* gaseous AsH(NEt2)2⁻, doublet, anion of: bis(diethylamino)arsine: ωB97X-D3(BJ) (remark: the ion is at best metastable) q_Hirshfeld(As) -0.03 e, Hirshfeld net atomic charge of the lone H substituent at the central As -0.05 e, Hirshfeld charge on each diethylamido ligand -0.46 e, spin population (Hirshfeld) of the arsenic atom 0.56, Hirshfeld spin on the terminal H bound directly to the central As 0.01, Hirshfeld spin population on each diethylamido ligand 0.21
* gaseous As(SMe)3⁺, doublet, cation of: tris(methanethiolato)arsine: ωB97X-D3(BJ) q_Hirshfeld(As) 0.33 e, Hirshfeld charge on each methanethiolato ligand 0.22 e, spin population (Hirshfeld) of the arsenic atom 0.37, Hirshfeld spin population on each methanethiolato ligand 0.21
* gaseous As(NH2)(OtBu)2⁺, doublet, cation of: aminobis(tert-butoxy)arsine: ωB97X-D3(BJ) q_Hirshfeld(As) 0.63 e, Hirshfeld partial charge on the amido ligand 0.13 e, least positive Hirshfeld charge on one tert-butoxo ligand 0.11 e, most positive Hirshfeld charge on one tert-butoxo ligand 0.13 e, spin population (Hirshfeld) of the arsenic atom 0.42, sum of Hirshfeld atomic spin populations over the amido ligand 0.23